Relaxed structures from a DFT study of W on Hf's site near the interface of amorphous HfO2 on amorphous InGaZn4O7

They can include metastable forms and reference structures, such as a clean host or a free molecule. Learned potentials proposed many of the starting structures, and made any amorphous part.

A periodic cell (Ga22Hf79In22O314WZn88, charge +1, net moment 1 μB), relaxed in HSE06:
526
Lattice="11 11 0 -11 11 0 0 0 26.5684" pbc="T T T"
O -6.613 8.607 0.115
O 4.404 8.604 0.077
O -0.048 7.112 0.545
O -0.054 18.11 0.543
O 2.957 6.468 0.616
O 2.944 17.473 0.638
In 1.483 2.519 0.846
In 1.489 13.509 0.841
O -4.238 8.961 0.917
O 6.786 8.967 0.886
O -1.29 9.494 0.886
O -1.277 20.493 0.88
Zn 0.151 10.79 1.043
Zn 0.166 21.789 1.048
Zn -3.66 7.098 1.111
Zn -3.662 18.097 1.093
O -4.838 5.544 1.318
O -4.833 16.539 1.304
Zn -8.139 8.368 1.425
Zn 2.86 8.378 1.352
Zn -5.115 12.79 1.431
Zn 5.909 12.785 1.415
O 1.288 15.467 1.449
O 1.31 4.483 1.462
O -9.133 9.967 1.486
O 1.863 9.969 1.456
O -5.843 10.973 1.514
O 5.162 10.972 1.493
In -3.026 10.503 1.567
In 7.994 10.507 1.552
Zn 4.407 6.003 1.933
O -0.124 1.588 2.011
O -0.131 12.583 2.012
Zn 4.414 17.032 1.963
Zn -0.823 7.915 2.188
Zn -7.682 11.067 2.173
Zn 3.322 11.06 2.152
Zn -0.833 18.911 2.179
O -3.188 12.428 2.275
O 7.828 12.425 2.273
Zn -5.47 9.146 2.503
Zn 5.551 9.173 2.462
O -8.373 12.874 2.477
O 2.629 12.862 2.466
O -5.622 14.242 2.581
O 5.411 14.206 2.6
Ga -1.692 2.359 2.75
O -2.106 4.118 2.679
Zn -4.087 4.362 2.698
O -2.116 15.108 2.692
Zn -4.093 15.365 2.701
O -2.565 7.234 2.785
O 4.246 7.828 2.794
Ga -1.7 13.349 2.757
O -2.576 18.227 2.775
O -6.779 7.809 2.87
Zn 1.479 5.176 3.219
Zn 1.471 16.166 3.196
O 3.458 5.458 3.621
O -3.951 9.947 3.575
O 7.049 9.954 3.56
O 3.452 16.415 3.599
Zn 0.988 1.85 3.721
O 0.116 6.496 3.673
Zn 0.983 12.84 3.713
In -7.265 14.216 3.748
In 3.735 14.21 3.727
O 0.107 17.493 3.66
O -0.723 9.156 3.931
O -0.75 20.155 3.923
O -7.024 10.581 4.026
O 3.983 10.557 4
In -1.96 5.689 4.124
In -1.963 16.689 4.121
O 1.734 3.536 4.441
Zn -2.788 8.649 4.413
Zn 8.199 8.642 4.39
Zn -5.223 11.194 4.421
Zn 5.774 11.219 4.396
O 1.722 14.524 4.421
O -1.038 1.875 4.487
Ga 3.698 7.134 4.487
O -1.045 12.864 4.495
O -3.915 4.869 4.619
O 2.209 8.334 4.625
O -3.921 15.873 4.626
Ga 3.611 18.042 4.594
O 2.18 19.346 4.589
Zn -0.864 10.928 4.729
Zn 10.129 10.937 4.702
Ga 0.414 7.932 4.794
Ga 0.396 18.937 4.777
O -5.98 13.074 5.045
O 4.998 13.07 5.044
O -9.733 11.297 5.097
O 1.283 11.307 5.104
Ga -8.273 10.022 5.179
Ga 2.74 10.036 5.182
Zn -4.637 14.364 5.508
Zn 6.351 14.361 5.492
O -2.734 7.18 5.671
O -5.967 7.384 5.705
O 5.055 7.411 5.674
O -2.73 18.183 5.664
Zn 1.011 4.645 5.94
O -0.983 4.935 5.862
Zn 1.038 15.671 5.899
O -0.967 15.946 5.858
Zn -1.449 3.038 6.091
Zn -4.489 6.145 6.065
O -2.097 10.424 6.129
O 8.897 10.451 6.11
Zn -1.441 14.045 6.092
Zn -4.49 17.145 6.08
O 2.366 17.073 6.241
O 2.266 6.02 6.428
O -5.001 10.829 6.409
O 6.011 10.864 6.385
O 0.046 7.925 6.586
O 0.077 18.926 6.581
Ga 1.186 1.315 6.664
Ga 1.187 12.343 6.66
O 7.757 13.427 6.746
Zn -5.683 8.944 6.837
Zn 5.344 8.999 6.759
Zn -6.326 12.302 6.776
Zn 4.66 12.31 6.781
O -3.237 13.413 6.751
O 0.438 2.947 6.941
O -7.731 9.486 6.897
O 3.337 9.575 6.889
Ga 7.676 11.523 6.948
O 0.451 13.982 6.925
O -5.642 15.522 6.913
O 5.363 15.513 6.893
Ga -3.327 11.497 6.954
In -1.551 6.547 7.319
In -1.545 17.55 7.312
Zn -0.846 20.559 7.322
Zn -0.835 9.557 7.382
O -8.14 12.11 7.406
O 2.845 12.164 7.438
Zn 3.685 5.269 7.501
Zn 3.714 16.32 7.461
Zn 2.015 18.661 7.543
O 0.149 0.238 7.739
Zn 1.887 7.546 7.65
O 0.145 11.265 7.733
O -3.363 5.527 8.008
O -3.367 16.52 8.004
O -4.709 8.331 8.433
O 6.318 8.337 8.363
In -4.413 14.652 8.436
In 6.582 14.677 8.429
Ga -8.328 10.439 8.496
Ga 2.661 10.451 8.476
O -5.747 13.014 8.515
O 5.239 13.042 8.514
Zn 0.645 3.871 8.728
O -0.307 5.57 8.726
Zn 0.636 14.888 8.716
O -0.331 16.573 8.737
O -1.656 19.39 8.71
O -1.606 8.384 8.78
O -3.293 11.244 8.762
O 7.691 11.262 8.757
O 3.514 17.873 8.777
O 2.607 4.122 8.94
O 3.493 6.875 8.907
O 1.479 9.056 8.86
O 2.594 15.155 8.929
O 1.497 20.049 8.897
Zn -7.666 13.338 9.215
Zn 3.311 13.361 9.211
Ga 0.268 0.903 9.461
Zn 4.614 8.352 9.471
Ga 0.258 11.916 9.458
In -4.256 6.496 9.611
O -6.786 10.239 9.623
O 4.194 10.253 9.612
Zn -5.218 11.497 9.589
Zn 5.735 11.546 9.608
In -4.263 17.45 9.619
Zn -6.421 8.303 9.671
O -0.294 2.57 9.838
In 7.656 9.344 9.793
O -8.93 11.778 9.83
O -0.307 13.586 9.821
In -3.274 9.338 9.851
O 2.052 11.754 9.853
O -5.636 15.886 10.062
O 5.368 15.935 10.066
In -0.143 19.908 10.197
In -0.051 8.937 10.316
O -0.871 10.882 10.413
O 10.131 10.854 10.39
Zn -2.713 12.353 10.446
Zn 8.244 12.35 10.438
O -3.618 14.117 10.42
O 7.355 14.121 10.409
In 3.318 16.547 10.425
In 3.316 5.48 10.468
Ga -0.719 5.923 10.452
Ga -0.731 16.911 10.468
O -2.556 6.112 10.873
O -4.76 8.048 10.944
O 6.046 7.971 10.86
O -2.573 17.103 10.891
O 0.548 7.102 11.076
O -4.056 11.004 11.112
O 6.884 10.986 11.094
O -6.927 13.112 11.058
O 4.048 13.123 11.058
O 0.459 18.161 11.085
Zn -5.42 14.34 11.38
Zn 5.555 14.369 11.366
O -1.988 8.863 11.528
In -7.606 11.029 11.529
In 3.34 10.99 11.541
O -2.107 19.86 11.462
Zn -2.572 4.264 11.613
O -7.247 7.327 11.59
Zn -2.561 15.261 11.648
O -0.568 4.553 11.709
O -0.539 15.56 11.724
Zn -0.248 2.623 11.792
Zn -0.239 13.622 11.778
O 1.609 9.803 11.945
O -9.349 9.926 11.966
O 2.311 4.593 12.111
O 3.723 6.872 12.131
Zn 2.027 19.049 12.063
Zn 2.074 7.96 12.182
Zn 9.416 10.595 12.225
O 2.417 15.727 12.152
Zn -1.544 10.622 12.28
O -1.906 12.601 12.334
O 9.077 12.579 12.291
Zn -8.251 13.681 12.448
Zn 2.736 13.712 12.396
Zn -2.706 7.376 12.525
Zn -2.688 18.377 12.547
Ga 5.182 7.94 12.578
Ga -5.817 8.033 12.589
O 4.713 9.72 12.585
O -6.226 9.846 12.647
Zn 6.37 10.775 12.947
Zn 0.585 5.484 13
Zn -4.543 10.825 12.972
O 1.035 12.846 12.97
O 0.983 1.91 13.077
Zn 0.589 16.492 13.072
O -5.89 15.007 13.201
O 5.156 14.996 13.204
O -4.468 7.026 13.426
O 6.554 7.022 13.43
O -2.799 4.078 13.542
O 3.754 11.921 13.464
O -7.306 12.039 13.467
Zn 3.508 5.212 13.592
Zn -9.937 10.871 13.628
O -2.817 15.115 13.57
Zn 1.071 10.85 13.704
O 1.472 18.184 13.701
O 1.399 7.113 13.784
O -4.435 12.646 13.832
O 6.547 12.598 13.811
Zn 3.493 15.971 13.804
O -1.418 6.604 13.857
O -0.774 9.966 13.929
Ga 8.273 13.248 13.863
Ga -2.699 13.29 13.905
O -1.416 17.677 13.878
O -0.771 20.986 13.858
Zn -4.49 5.086 13.956
Zn -4.515 16.081 13.998
O -3.786 9.593 14.3
O 7.197 9.591 14.287
Zn -0.218 19.138 14.307
Zn -0.265 8.093 14.351
O 2.929 14.142 14.416
O 2.88 3.218 14.533
O -0.004 4.151 14.642
O -6.496 8.181 14.628
Zn -6.927 10.308 14.59
Zn 4.086 10.25 14.612
O -0.053 15.292 14.63
O 4.54 8.211 14.744
Hf 4.81 13.208 14.702
Hf -6.178 13.261 14.693
O 2.2 9.712 14.895
O -8.825 9.812 14.935
W 1.141 2.712 15.022
Hf 1.089 13.664 14.999
O 9.304 12.503 15.19
O -1.636 12.569 15.218
Hf -1.742 5.217 15.316
O 3.123 5.767 15.427
Hf 2.59 7.722 15.431
Hf -2.217 10.303 15.43
Hf 8.774 10.323 15.382
Hf -1.705 16.276 15.35
Hf 2.591 18.726 15.376
Hf -4.451 7.849 15.514
Hf 6.528 7.861 15.537
O 3.06 16.765 15.507
O -3.707 5.883 15.595
O 0.979 11.822 15.598
O -9.964 12.023 15.593
O -3.718 16.916 15.621
O -6.222 11.699 16.004
O 4.782 11.679 16.041
O -5.886 14.792 16.04
O -2.502 8.323 16.111
O 5.053 14.77 16.054
O 0.666 18.883 16.112
O -2.498 19.367 16.133
O -2.836 3.724 16.196
O 0.656 7.943 16.16
O -2.797 14.783 16.239
O -3.44 11.478 16.545
O 7.562 11.426 16.58
O -0.648 20.999 16.558
O -0.747 9.97 16.722
O 1.755 3.355 16.773
O 1.806 14.293 16.806
Hf -9.627 10.26 16.897
Hf 1.317 10.251 16.885
O -5.584 6.588 16.986
O 5.383 6.57 17.018
O -5.13 9.118 16.963
O 5.897 9.097 17.038
Hf 3.386 4.652 17.115
O -1.191 5.983 17.052
O -1.172 17.035 17.135
O -8.073 8.764 17.158
O 2.925 8.778 17.183
Hf -2.259 13.094 17.242
Hf 8.726 13.063 17.226
Hf 3.356 15.618 17.187
Hf -4.401 4.709 17.366
Hf -4.398 15.734 17.381
Hf -0.851 7.961 17.515
Hf -0.853 19.036 17.453
Hf -5.142 11.077 17.654
Hf 5.855 11.068 17.688
O -9.043 11.749 18.024
O -0.788 3.492 18.062
O 1.922 11.685 18.094
O -0.755 14.516 18.067
Hf -6.496 7.92 18.168
Hf 4.484 7.936 18.189
O -0.853 1 18.285
O 2.961 6.239 18.299
O -0.849 12.037 18.314
O -3.764 13.873 18.33
O 7.247 13.865 18.33
O 3.011 17.246 18.365
Hf 0.868 2.315 18.505
Hf 0.897 13.298 18.52
O -6.125 15.275 18.488
O 4.899 15.283 18.509
O 0.436 20.351 18.593
O -3.305 5.808 18.708
O 0.434 9.281 18.675
O -3.315 16.836 18.744
O -2.224 8.654 18.923
O -6.26 9.878 18.945
O -2.189 19.67 18.926
O 4.722 9.894 18.982
O -3.516 11.287 19.007
O 7.477 11.296 19.04
O 2.304 3.806 19.148
Hf -1.439 5.103 19.179
O 0.175 6.683 19.191
O -5.919 12.484 19.187
O 5.095 12.503 19.22
O 2.333 14.819 19.178
Hf -1.441 16.114 19.192
O 0.298 17.842 19.325
Hf -1.665 10.605 19.575
Hf 9.327 10.621 19.594
O -5.364 7.432 19.832
O 5.633 7.428 19.83
Hf 1.806 5.672 20.052
Hf -6.834 14.224 20.067
Hf 4.197 14.247 20.101
Hf 1.836 16.675 20.107
Hf -3.333 7.696 20.305
Hf 7.668 7.686 20.276
Hf -3.811 12.992 20.317
Hf 7.208 13.009 20.338
O -2.351 3.632 20.396
O -2.363 14.645 20.375
Hf 1.068 19.764 20.377
O 0.624 1.988 20.498
Hf 1.127 8.869 20.457
Hf -6.648 10.966 20.539
O 0.621 13.03 20.523
O 2.728 7.562 20.605
O -8.609 10.309 20.558
O 2.412 10.379 20.616
Hf 4.376 11.003 20.573
O -0.061 4.649 20.743
O -0.066 15.676 20.734
O 2.72 18.557 20.689
O -2.036 12.131 20.839
O -2.038 6.387 20.937
O 8.979 12.132 20.861
O -2.02 17.405 20.926
O -0.135 21.327 21.031
O -0.137 10.384 21.052
O -5.131 14.412 21.093
O 5.899 14.434 21.115
O 3.511 4.949 21.165
O -7.677 12.66 21.157
O 3.347 12.704 21.189
O 3.543 15.962 21.216
O -2.648 9.518 21.278
O 8.335 9.518 21.282
O -4.855 11.518 21.418
O 6.164 11.533 21.45
Hf -0.979 2.744 21.573
Hf -1.015 13.746 21.571
Hf -6.307 7.385 21.681
Hf 4.693 7.393 21.667
Hf -9.421 11.715 21.836
O -6.293 9.446 21.881
O 4.728 9.446 21.881
Hf 1.583 11.797 21.869
O -0.05 7.978 22.043
O 6.716 7.967 22.144
O -0.047 18.967 22.057
O -4.292 7.997 22.161
O 1.384 5.933 22.3
O 1.388 16.904 22.328
Hf -0.799 5.886 22.467
Hf -0.796 16.898 22.471
O -5.248 5.894 22.636
O 5.713 5.88 22.621
Hf -4.416 10.048 22.716
Hf 6.617 10.022 22.699
O -3.172 13.538 22.651
O 7.829 13.536 22.673
O -0.16 1.142 22.939
O 1.701 3.22 22.942
Hf -1.108 9.87 22.855
O 1.695 14.181 22.933
Hf -1.096 20.857 22.855
O -9.414 9.721 22.995
O 1.583 9.707 22.988
O -0.174 12.157 22.96
Hf -4.487 15.068 22.957
Hf 6.531 15.077 22.987
Hf 2.914 4.651 23.114
Hf 2.904 15.621 23.149
O -0.715 3.942 23.204
O -0.721 14.945 23.198
O 3.551 7.298 23.342
O -2.744 16.488 23.418
O 3.574 18.292 23.366
Hf 1.545 18.694 23.444
O -2.733 5.489 23.45
Hf 1.517 7.689 23.463
O -2.721 10.891 23.546
O 8.291 10.878 23.552
O -6.405 14.479 23.616
O 4.604 14.483 23.632
O -2.162 8.275 23.785
O -8.626 11.974 23.769
O 2.395 11.96 23.78
O -2.157 19.264 23.775
Hf -3.891 7.087 24.098
Hf -3.886 18.077 24.09
O -5.277 11.596 24.218
O 5.725 11.601 24.241
Hf 0.524 2.457 24.497
O -0.058 6.718 24.472
O -4.943 8.899 24.495
O 6.075 8.896 24.475
Hf 0.496 13.468 24.511
O -0.04 17.727 24.469
Hf -3.267 12.501 24.646
Hf 7.753 12.501 24.636
O 2.435 5.682 24.822
O -0.227 9.679 24.752
Hf -6.945 12.878 24.847
O 2.447 16.673 24.841
O -0.23 20.681 24.751
Zn -1.871 4.135 24.901
Hf 4.064 12.874 24.86
O -3.839 14.574 24.945
Zn -1.89 15.144 24.887
Hf -9.163 10.427 24.992
Hf 1.836 10.425 24.994
O 7.172 14.568 24.973
O -1.463 2.095 25.102
O -1.485 13.104 25.116
O -5.402 6.118 25.247
O 5.599 6.112 25.232
O 2.14 8.408 25.271
O 2.141 19.409 25.261
Hf 3.907 7.147 25.432
Hf -7.098 7.151 25.462
O 2.389 2.906 25.578
Hf -1.155 8.101 25.649
O 2.375 13.914 25.563
Hf -1.147 19.097 25.64
O -0.017 4.101 25.738
O -7.338 11.021 25.748
O -0.038 15.119 25.725
O 3.66 11.021 25.761
O -2.815 7.011 25.911
O -2.806 17.993 25.896
O 0.824 0.882 26.041
Hf 5.564 10.183 26.041
O 0.814 11.887 26.038
Hf -5.449 10.176 26.064
O -3.72 11.369 26.298
O 7.286 11.384 26.301
Zn -5.097 15.394 26.252
Zn 5.9 15.402 26.265
Hf 1.087 5.638 26.391
O -5.892 13.593 26.366
O 5.087 13.61 26.385
Hf 1.083 16.639 26.39
